hydroxylated α-Al2O3(1-102), with 4.1 terminal OH and 4.1 bridging OH per nm², ordered monolayer of the aminosilane C12H29NSi (O-H* + R-SiMe2(NMe2) → O-SiMe2R* + HNMe2, R = octyl)
functional: optB88-vdW on rev-vdW-DF2 geometries
remark: this kind of calculation missed its lab check
molecular surface concentration (2.05 or 2.74, whichever has the lower energy per molecule): 2.05 molecules/nm²

bare (111)-oriented iridium surface, ordered monolayer of the carboxylic acid C12H25NO2 (R-COOH → RCOO* + ½ H2, R = 11-aminoundecyl)
functional: r2SCAN+rVV10 on rev-vdW-DF2 geometries
remark: this kind of calculation missed its lab check
optimal packing density among 3.93, 4.49 and 5.24 (lowest energy per molecule): 4.49 molecules/nm²

bare monoclinic ZrO2(-111) substrate, ordered monolayer of the thiol C12H23F3S (R-SH → RS* + H*, R = 12,12,12-trifluorododecyl, H* on a surface anion)
functional: BEEF-vdW on rev-vdW-DF2 geometries
remark: this kind of calculation missed its lab check; at one density or more, protons moved, so the layer isn't quite the equation's product
molecular surface concentration (2.25 or 4.51, whichever has the lower energy per molecule): 2.25 molecules/nm²

bare RuAl(110) surface, ordered monolayer of the carboxylic acid C13H23F3O2 (R-COOH → RCOO* + ½ H2, R = 12,12,12-trifluorododecyl)
functional: optB88-vdW on rev-vdW-DF2 geometries
remark: this kind of calculation missed its lab check; r2SCAN+rVV10's magnetism here may be an artefact
molecular surface concentration (3.19 or 3.99, whichever has the lower energy per molecule): 3.99 molecules/nm²

clean rutile SnO2 (110) surface, ordered monolayer of the phosphonic acid C11H23O3P (R-PO(OH)2 → RPO3H* + H*, R = undec-10-enyl, H* on a surface anion)
functional: rev-vdW-DF2
remark: this kind of calculation missed its lab check; sensitive to the slab's thickness; at one density or more, not every molecule is bonded to the surface; at one density or more, protons moved, so the layer isn't quite the equation's product; at one density or more, a proton has passed between the heads, so the equation gives their average form
optimal packing density among 2.33, 3.11 and 4.66 (lowest energy per molecule): 2.33 molecules/nm²

bare TiN(100) surface, ordered monolayer of the sulfonic acid C4H10O3S (R-SO3H → RSO3* + ½ H2, R = butyl)
functional: optB88-vdW on rev-vdW-DF2 geometries
remark: this kind of calculation missed its lab check
optimal packing density among 3.2, 3.74 and 4.48 (lowest energy per molecule): 3.20 molecules/nm²

bare hex-La2O3(0001), ordered monolayer of the phosphonic acid C8H19O3P (R-PO(OH)2 → RPO3H* + H*, R = octyl, H* on a surface anion)
functional: optB88-vdW on rev-vdW-DF2 geometries
remark: this kind of calculation missed its lab check; at one density or more, protons moved, so the layer isn't quite the equation's product; at one density or more, includes a rearrangement of the surface
optimal packing density among 2.99, 3.74 and 4.99 (lowest energy per molecule): 2.99 molecules/nm²

bare (111)-oriented palladium surface, ordered monolayer of the phosphonic acid C18H39O3P (R-PO(OH)2 → RPO3H* + ½ H2, R = octadecyl)
functional: BEEF-vdW on rev-vdW-DF2 geometries
remark: this kind of calculation missed its lab check; r2SCAN+rVV10's magnetism here may be an artefact; at one density or more, without spin, though the layer may be magnetic
optimal packing density among 3.81, 4.36 and 5.09 (lowest energy per molecule): 3.81 molecules/nm²

bare (100)-oriented copper surface, ordered monolayer of the alkyne C8H6 (R-C≡CH → RCC* + ½ H2, R = phenyl)
functional: BEEF-vdW on rev-vdW-DF2 geometries
remark: this kind of calculation missed its lab check
optimal packing density among 3.94, 4.51 and 5.26 (lowest energy per molecule): 3.94 molecules/nm²

bare (111)-oriented aluminum surface, ordered monolayer of the thiol C6H5F9S (R-SH → RS* + ½ H2, R = 1H,1H,2H,2H-perfluorohexyl)
functional: r2SCAN+rVV10 on rev-vdW-DF2 geometries
remark: this kind of calculation missed its lab check
optimal packing density among 2.42, 2.9 and 3.63 (lowest energy per molecule): 3.63 molecules/nm²

bare NiAl(110) surface, ordered monolayer of the alcohol C12H26O (R-OH → RO* + ½ H2, R = dodecyl)
functional: rev-vdW-DF2
remark: this kind of calculation missed its lab check
molecular surface concentration (3.46 or 4.33, whichever has the lower energy per molecule): 4.33 molecules/nm²

bare Cu2O(111) surface, ordered monolayer of the carboxylic acid C7HF5O2 (R-COOH → RCOO* + H*, R = pentafluorophenyl, H* on a surface anion)
functional: rev-vdW-DF2
remark: this kind of calculation missed its lab check; a non-stoichiometric surface may be more stable; at one density or more, includes a rearrangement of the surface; at one density or more, protons moved, so the layer isn't quite the equation's product
molecular surface concentration (2.15 or 3.23, whichever has the lower energy per molecule): 3.23 molecules/nm²

bare (110)-oriented molybdenum surface, ordered monolayer of the carboxylic acid C7H5F9O2 (R-COOH → RCOO* + ½ H2, R = 1H,1H,2H,2H-perfluorohexyl)
functional: optB88-vdW on rev-vdW-DF2 geometries
remark: this kind of calculation missed its lab check; at one density or more, a carboxylate has bent over, and binds through its carbon too
optimal packing density among 2.38, 2.86 and 3.58 (lowest energy per molecule): 2.38 molecules/nm²

Si(111), with one OH on each top Si atom, ordered monolayer of the silanetriol C12H28O3Si (O-H* + R-Si(OH)3 → O-Si(OH)2R* + H2O, R = dodecyl)
functional: r2SCAN+rVV10 on rev-vdW-DF2 geometries
remark: this kind of calculation missed its lab check; the silanes aren't cross-linked
molecular surface concentration (3.13 or 3.91, whichever has the lower energy per molecule): 3.13 molecules/nm²

bare (111)-oriented gold surface, ordered monolayer of the phosphonic acid C6H7O3P (R-PO(OH)2 → RPO3* + H2, R = phenyl)
functional: r2SCAN+rVV10 on rev-vdW-DF2 geometries
remark: this kind of calculation missed its lab check; without the herringbone reconstruction
optimal packing density among 3.43, 3.92 and 4.58 (lowest energy per molecule): 4.58 molecules/nm²

bare Re(0001), ordered monolayer of the thiol C12H26S (R-SH → RS* + ½ H2, R = dodecyl)
functional: optB88-vdW on rev-vdW-DF2 geometries
remark: this kind of calculation missed its lab check
optimal packing density among 3.81, 4.36 and 5.08 (lowest energy per molecule): 3.81 molecules/nm²

bare (110)-oriented niobium surface, ordered monolayer of the phosphonic acid C12H27O3P (R-PO(OH)2 → RPO3H* + ½ H2, R = dodecyl)
functional: rev-vdW-DF2
remark: this kind of calculation missed its lab check
optimal packing density among 3.72, 4.34 and 5.21 (lowest energy per molecule): 3.72 molecules/nm²

bare MgO(100) surface, ordered monolayer of the carboxylic acid C9H18O2 (R-COOH → RCOO* + H*, R = octyl, H* on a surface anion)
functional: rev-vdW-DF2
remark: this kind of calculation missed its lab check
optimal packing density among 3.25, 3.79 and 4.55 (lowest energy per molecule): 4.55 molecules/nm²

bare (111)-oriented silver surface, ordered monolayer of the phosphonic acid C12H27O3P (R-PO(OH)2 → RPO3H* + ½ H2, R = dodecyl)
functional: BEEF-vdW on rev-vdW-DF2 geometries
remark: this kind of calculation missed its lab check
optimal packing density among 3.47, 3.97 and 4.63 (lowest energy per molecule): 3.97 molecules/nm²

bare GaN(10-10), ordered monolayer of the alcohol C8H18O (R-OH → RO* + H*, R = octyl, H* on a surface anion)
functional: BEEF-vdW on rev-vdW-DF2 geometries
remark: this kind of calculation missed its lab check
optimal packing density among 2.43, 3.04 and 4.06 (lowest energy per molecule): 3.04 molecules/nm²

bare AlN(10-10) surface, ordered monolayer of the thiol C2H6S (R-SH → RS* + H*, R = ethyl, H* on a surface anion)
functional: rev-vdW-DF2
remark: this kind of calculation missed its lab check
optimal packing density among 2.59, 3.24 and 4.32 (lowest energy per molecule): 3.24 molecules/nm²

fully OH-capped 4H-SiC(0001) surface, one OH per topmost Si, ordered monolayer of the aminosilane C12H29NSi (O-H* + R-SiMe2(NMe2) → O-SiMe2R* + HNMe2, R = octyl)
functional: BEEF-vdW on rev-vdW-DF2 geometries
remark: this kind of calculation missed its lab check; on the hexagonally stacked one of this polytype's two terraces
optimal packing density among 2.04, 2.44 and 3.05 (lowest energy per molecule): 2.04 molecules/nm²

bare β-Mo2N-type tetragonal W2N(001), ordered monolayer of the carboxylic acid C9H18O2 (R-COOH → RCOO* + ½ H2, R = octyl)
functional: BEEF-vdW on rev-vdW-DF2 geometries
remark: this kind of calculation missed its lab check
molecular surface concentration (3.64 or 5.46, whichever has the lower energy per molecule): 3.64 molecules/nm²

bare (111)-oriented nickel surface, ordered monolayer of the thiol C12H10S (R-SH → RS* + ½ H2, R = biphenyl-4-yl)
functional: rev-vdW-DF2
remark: this kind of calculation missed its lab check
optimal packing density among 3.21, 3.85 and 4.81 (lowest energy per molecule): 3.21 molecules/nm²

bare (110)-oriented tantalum surface, ordered monolayer of the phosphonic acid C12H11O3P (R-PO(OH)2 → RPO3H* + ½ H2, R = biphenyl-4-yl)
functional: BEEF-vdW on rev-vdW-DF2 geometries
remark: this kind of calculation missed its lab check; at one density or more, a proton has passed between the heads, so the equation gives their average form
optimal packing density among 3.72, 4.35 and 5.21 (lowest energy per molecule): 3.72 molecules/nm²

bare Pt(111), ordered monolayer of the alkyne C6H10 (R-C≡CH → RCC* + ½ H2, R = butyl)
functional: rev-vdW-DF2
remark: this kind of calculation missed its lab check; at one density or more, includes a rearrangement of the surface
optimal packing density among 3.75, 4.28 and 5 (lowest energy per molecule): 4.28 molecules/nm²

bare ZrN(100) surface, ordered monolayer of the thiol C4H10S (R-SH → RS* + ½ H2, R = butyl)
functional: optB88-vdW on rev-vdW-DF2 geometries
remark: this kind of calculation missed its lab check
optimal packing density among 3.18, 3.82 and 4.77 (lowest energy per molecule): 3.18 molecules/nm²

clean rutile TiO2 (110) surface, ordered monolayer of the phosphonic acid C12H24F3O3P (R-PO(OH)2 → RPO3H* + H*, R = 12,12,12-trifluorododecyl, H* on a surface anion)
functional: optB88-vdW on rev-vdW-DF2 geometries
remark: this kind of calculation missed its lab check; sensitive to the slab's thickness; at one density or more, not every molecule is bonded to the surface; at one density or more, protons moved, so the layer isn't quite the equation's product
optimal packing density among 2.61, 3.49 and 3.92 (lowest energy per molecule): 2.61 molecules/nm²

α-quartz SiO2(0001) slab with a geminal hydroxyl coverage of 9.7 OH/nm², ordered monolayer of the aminosilane C10H16F9NSi (O-H* + R-SiMe2(NMe2) → O-SiMe2R* + HNMe2, R = 1H,1H,2H,2H-perfluorohexyl)
functional: rev-vdW-DF2
remark: this kind of calculation missed its lab check
optimal packing density among 1.95, 2.44 and 3.25 (lowest energy per molecule): 1.95 molecules/nm²

bare (0001)-oriented cobalt surface, ordered monolayer of the alkyne C12H5F17 (R-C≡CH → RCC* + ½ H2, R = 1H,1H,2H,2H-perfluorodecyl)
functional: BEEF-vdW on rev-vdW-DF2 geometries
remark: this kind of calculation missed its lab check
optimal packing density among 2.72, 3.17 and 3.81 (lowest energy per molecule): 2.72 molecules/nm²